Within RPBE//rev-vdW-DF2, Ru(C6H6)(chd) adsorbed on Al-terminated RuAl(100) precovered with 1.2 chd per nm² (1.61 nm² cell, chd: 1,3-cyclohexadiene) (remark: the same calculation in rev-vdW-DF2 missed its lab check on clean surfaces) is found to have an energy of adsorption (negative = exothermic) of 0.32 eV and a change in E_ads with respect to the pristine surface (positive = less strongly bound) of 0.11 eV.
Within optB88-vdW//rev-vdW-DF2, Si-terminated Mo3Si(110) with 8.9 F per nm² preadsorbed plus a further adsorbed F atom (surface cell area 1.35 nm²) (remark: the same calculation in rev-vdW-DF2 missed its lab check on clean surfaces; the surface itself rearranges) is found to have an energy of adsorption (negative = exothermic) of -4.89 eV and a change in E_ads with respect to the pristine surface (positive = less strongly bound) of 0.19 eV.
Within r2SCAN+rVV10, NH2 adsorbed on a fluorinated α-Al2O3(1-102) surface bearing 8.2 terminal F/nm² and 8.2 bridging F/nm² (molecularly adsorbed at 0.82 per nm²) (remark: not checked against measurements; the surface is metastable, as it has a lower form; a bond of the surface opens) is found to have an adsorption energy, defined as E(adsorbate/surface) − E(surface) − E(free adsorbate) of -2.08 eV.
Within r2SCAN+rVV10//rev-vdW-DF2, IrF6 adsorbed on Si-terminated IrSi(011) (axes b < a < c) precovered with 10.2 H per nm² (surface cell area 1.57 nm²) (remark: the same calculation in rev-vdW-DF2 missed its lab check on clean surfaces) is found to have an energy of adsorption (negative = exothermic) of -4.57 eV.
Within r2SCAN+rVV10, O3 at the α-quartz SiO2(0001) surface, F density 9.7 per nm² (molecularly adsorbed at 0.70 per nm²) (remark: not checked against measurements) is found to have an adsorption energy, defined as E(adsorbate/surface) − E(surface) − E(free adsorbate) of -0.24 eV.
a substrate-free MoS2 monolayer with sulfur vacancies on 1/16 of its top-face S sites and adsorbed MoCl5 (molecularly adsorbed at 0.72 per nm²) was studied in HSE06-D3//r2SCAN+rVV10 (remark: not checked against measurements; the gap nearly closes, so it's sensitive to the cell and method; at best metastable, as a reacted form is lower in r2SCAN+rVV10), where its adsorption energy, defined as E(adsorbate/surface) − E(surface) − E(free adsorbate) equals -0.96 eV.
Within HSE06-D3//r2SCAN+rVV10, SiHMe3 adsorbed on bare bixbyite Y2O3(111) (coverage 0.52 per nm², intact) (remark: not checked against measurements; at best metastable, as a reacted form is lower in r2SCAN+rVV10) is found to have an adsorption energy, defined as E(adsorbate/surface) − E(surface) − E(free adsorbate) of -1.09 eV.
SiH2I2 on the Si-terminated TiSi2(111) slab (Strukturbericht C54, initial Br adatom density 8.8 per nm²) (surface cell area 1.36 nm²) was studied in r2SCAN+rVV10//rev-vdW-DF2 (remark: the same calculation in rev-vdW-DF2 missed its lab check on clean surfaces; the surface itself rearranges; the layer rearranges into a lower form than its reference; the layer has a lower arrangement that the search missed; the search may have missed a lower arrangement of the layer; may include a further rebuilding of the surface; the layer is metastable), where its energy of adsorption (negative = exothermic) equals -0.43 eV.
RuCl4 adsorbed on Ru(0001) precovered with 7.9 CO per nm² (1.02 nm² cell) was studied in r2SCAN+rVV10//rev-vdW-DF2 (remark: the same calculation in rev-vdW-DF2 missed its lab check on clean surfaces; may be bound too weakly, as this method favours another spin), where its energy of adsorption (negative = exothermic) equals -4.63 eV.
MoCl4 on Si-terminated tetragonal MoSi2(112) with 19.4 preadsorbed Mo atoms per nm² (surface cell area 1.24 nm²) was studied in optB88-vdW//rev-vdW-DF2 (remark: the same calculation in rev-vdW-DF2 missed its lab check on clean surfaces; an adsorbed state may be short-lived; it may split as it lands), where its energy of adsorption (negative = exothermic) equals -7.45 eV.
Within optB88-vdW//rev-vdW-DF2, SiF2I2 on the Si-terminated ZrSi2(021) surface (axes c < a < b) (remark: the same calculation in rev-vdW-DF2 missed its lab check; some starts fell apart, so it may be short-lived) is found to have an energy of adsorption (negative = exothermic) of -0.68 eV and a formation energy ΔE_f with respect to gaseous HF, SiH4, HI and H2 of -4.58 eV.
AlBr adsorbed on Al-terminated D023-ZrAl3(110) was studied in r2SCAN+rVV10//rev-vdW-DF2 (remark: the same calculation in rev-vdW-DF2 missed its lab check; some starts fell apart, so it may be short-lived), where its energy of adsorption (negative = exothermic) equals -2.38 eV and its formation energy referenced to solid Al and gas-phase HBr and H2 equals -1.63 eV.
CoCp(CO)2 adsorbed on aminated monoclinic HfO2(001), with 3.8 bridging NH2 and 3.8 bridging OH per nm² (molecularly adsorbed at 0.95 per nm²) was studied in r2SCAN+rVV10 (remark: not checked against measurements; the surface is metastable, as it has a lower form; at best metastable, as a reacted form is lower in r2SCAN+rVV10), where its adsorption energy, defined as E(adsorbate/surface) − E(surface) − E(free adsorbate) equals -0.75 eV.
BH3 on B-precovered Ir(211) (3.7 B/nm²) (surface cell area 1.09 nm²) was studied in r2SCAN+rVV10//rev-vdW-DF2 (remark: the same calculation in rev-vdW-DF2 missed its lab check on clean surfaces; a bond is so stretched that an adsorbate may be little more than its pieces; an adsorbed state may be short-lived), where its energy of adsorption (negative = exothermic) equals -3.41 eV.
WF6 adsorbed on bare GaSb(110) (coverage 0.63 per nm², intact) was studied in HSE06-D3//r2SCAN+rVV10 (remark: the same calculation in r2SCAN+rVV10 missed its lab check; the gap nearly closes, so it's sensitive to the cell and method), where its adsorption energy, defined as E(adsorbate/surface) − E(surface) − E(free adsorbate) equals -0.47 eV.
Within r2SCAN+rVV10, ZrCl4 adsorbed on a hydroxylated MgO(111) surface with a bridging OH density of 13.1 nm⁻² (molecularly adsorbed at 1.09 per nm²) (remark: not checked against measurements) is found to have an adsorption energy, defined as E(adsorbate/surface) − E(surface) − E(free adsorbate) of -2.56 eV.
TaCl5 adsorbed on fluorinated rutile TiO2(110), with 5.2 terminal F and 5.2 bridging F per nm² (coverage 0.87 per nm², intact) was studied in RPBE-D3//r2SCAN+rVV10 (remark: not checked against measurements; depends on the slab's thickness; the surface is metastable, as it has a lower form), where its adsorption energy, defined as E(adsorbate/surface) − E(surface) − E(free adsorbate) equals -0.48 eV.
MoF6 on hydroxylated wurtzite-phase ZnO(0001) carrying 5.6 μ-OH groups per nm² (molecularly adsorbed at 0.92 per nm²) was studied in rev-vdW-DF2//r2SCAN+rVV10 (remark: not checked against measurements; partly dissociated, with a bond stretched by over 18%; the slab has an unscreened polarization field; a bond of the surface opens), where its adsorption energy, defined as E(adsorbate/surface) − E(surface) − E(free adsorbate) equals -2.65 eV.
Within r2SCAN+rVV10//rev-vdW-DF2, Zn(C2H5)2/Pt(111) (remark: the same calculation in rev-vdW-DF2 missed its lab check; some starts fell apart, so it may be short-lived) is found to have an energy of adsorption (negative = exothermic) of -1.93 eV and a formation energy referenced to solid Zn and gas-phase CH4 and H2 of 2.29 eV.
Within RPBE//rev-vdW-DF2, Al(CH3)2Cl adsorbed on I-precovered (6.4 nm⁻²) Al-terminated Al3Ti(110) (surface cell area 1.4 nm²) (remark: the same calculation in rev-vdW-DF2 missed its lab check on clean surfaces; the surface itself rearranges; the layer rearranges into a lower form than its reference; an adsorbed state may be short-lived) is found to have an energy of adsorption (negative = exothermic) of 0.56 eV.
AlCl3 adsorbed on Al/Sc-terminated Al3Sc(111) precovered with 7.7 Br per nm² (1.16 nm² cell) was studied in r2SCAN+rVV10//rev-vdW-DF2 (remark: the same calculation in rev-vdW-DF2 missed its lab check on clean surfaces), where its energy of adsorption (negative = exothermic) equals -0.69 eV.
PH3 adsorbed on bare TiC(100) (coverage 0.82 per nm², intact) was studied in rev-vdW-DF2 (remark: the same calculation in r2SCAN+rVV10 missed its lab check; at best metastable, as a reacted form is lower in r2SCAN+rVV10), where its adsorption energy, defined as E(adsorbate/surface) − E(surface) − E(free adsorbate) equals -0.66 eV.
W(CO)6-adsorbed slab of hydroxylated β-Ga2O3(010) with 5.8 terminal OH and 5.8 bridging OH per nm² (molecularly adsorbed at 0.73 per nm²) was studied in RPBE-D3//r2SCAN+rVV10 (remark: not checked against measurements), where its adsorption energy, defined as E(adsorbate/surface) − E(surface) − E(free adsorbate) equals -0.62 eV.
adsorption of CH4 on GaAs(100)-(2×2) with As–As dimers, each bonded to one H (molecularly adsorbed at 0.78 per nm²) was studied in rev-vdW-DF2//r2SCAN+rVV10 (remark: not checked against measurements), where its adsorption energy, defined as E(adsorbate/surface) − E(surface) − E(free adsorbate) equals -0.14 eV.
SiBr4 on Si(111) whose top Si atoms each carry one H (molecularly adsorbed at 0.87 per nm²) was studied in rev-vdW-DF2//r2SCAN+rVV10 (remark: not checked against measurements), where its adsorption energy, defined as E(adsorbate/surface) − E(surface) − E(free adsorbate) equals -0.34 eV.
Within rev-vdW-DF2, SiH4* on Ni/Si-terminated NiSi(111) bearing 1.9 pre-adsorbed N,N′-dimethylacetamidinate (Me-amd) ligands per nm² (1.54 nm² cell, Me-amd: N,N'-dimethylacetamidinate) (remark: this method missed its lab check on clean surfaces; an adsorbed state may be short-lived; the search may have missed a lower arrangement of the layer) is found to have an energy of adsorption (negative = exothermic) of -0.28 eV.
Within RPBE//rev-vdW-DF2, CO adsorbed on Ru/Si-terminated CsCl-type RuSi(110) precovered with 14.4 Si per nm² (surface cell area 0.97 nm²) (remark: the same calculation in rev-vdW-DF2 missed its lab check on clean surfaces; an adsorbed state may be short-lived) is found to have an energy of adsorption (negative = exothermic) of -0.06 eV and a change in E_ads with respect to the pristine surface (positive = less strongly bound) of 1.34 eV.
Rh(hfac)(CO)2 adsorbed on Rh(111) precovered with 7.6 H per nm² (1.57 nm² cell, hfac: hexafluoroacetylacetonate) was studied in optB88-vdW//rev-vdW-DF2 (remark: the same calculation in rev-vdW-DF2 missed its lab check on clean surfaces), where its energy of adsorption (negative = exothermic) equals -3.10 eV and its change in E_ads with respect to the pristine surface (positive = less strongly bound) equals 0.31 eV.
AlH(CH3)2 adsorbed on Al-terminated γ-TiAl(110) precovered with 10.2 CH3 per nm² (surface cell area 1.37 nm²) was studied in optB88-vdW//rev-vdW-DF2 (remark: the same calculation in rev-vdW-DF2 missed its lab check on clean surfaces; the surface itself rearranges; an adsorbed state may be short-lived; it may split as it lands; the layer has a lower arrangement that the search missed; may include a further rebuilding of the surface), where its energy of adsorption (negative = exothermic) equals -0.62 eV.
H2(ads) on Mo(321) with an initial acetylacetonate coverage of 2.4 per nm² (1.67 nm² cell, acac: acetylacetonate) was studied in rev-vdW-DF2 (remark: this method missed its lab check on clean surfaces; it may split as it lands), where its energy of adsorption (negative = exothermic) equals -0.38 eV.
Within optB88-vdW//rev-vdW-DF2, Ni(CH2CHCH2)2 on the CH2CHCH2-modified NiSi2(111) slab (silicon termination, initial CH2CHCH2 surface density 5.2 per nm²) (surface cell area 1.15 nm²) (remark: the same calculation in rev-vdW-DF2 missed its lab check on clean surfaces; the surface itself rearranges; it may split as it lands; the layer has a lower arrangement that the search missed; the search may have missed a lower arrangement of the layer) is found to have an energy of adsorption (negative = exothermic) of -0.80 eV.
Within ωB97M-V//r2SCAN+rVV10, SiMe3(NHSiMe3) adsorbed on bare rutile SnO2(110) (molecularly adsorbed at 0.78 per nm²) (remark: not checked against measurements; depends on the slab's thickness; at best metastable, as a reacted form is lower in r2SCAN+rVV10) is found to have an adsorption energy, defined as E(adsorbate/surface) − E(surface) − E(free adsorbate) of -2.45 eV.